Formula; Space group; Case; Method; Remark; Heat of formation [eV/atom]
Co2MoTi3Si2Ge; No. 46; -; DFT-PBEsol; -; -0.76
Pd2Zr3Si4; No. 12; -; r2SCAN-L; -; -0.75
Sc3Y3C2; No. 5; -; DFT (r2SCAN); -; -0.33
InCu2BiCo2; No. 156; -; hybrid DFT (HSE06); doubtful: it includes the strain energy of another functional's geometry; 0.23
CrTiHf2N4; No. 74; -; DFT-PBEsol; -; -1.58
C10H12As2O4; No. 2; -; r2SCAN+D3(BJ); -; -0.25
ZrK2Br5Cl; No. 107; -; DFT (r2SCAN); -; -1.99
TaMo6Cr; C2/m; C2/m order; r2SCAN+rVV10; doubtful: it includes the strain energy of another functional's geometry; 0.01
MgCd2Zn2O5; Cc; -; SevenNet-l3i5+D3(BJ) (machine-learned potential); -; -1.50
MgCoRuZr; No. 216; -; DFT (r2SCAN); -; -0.19
Pt3PdV6Ta6; No. 146; -; DFT-PBEsol; -; -0.35
Pd6CrW; No. 25; -; hybrid DFT (HSE06); doubtful: it includes the strain energy of another functional's geometry; -0.17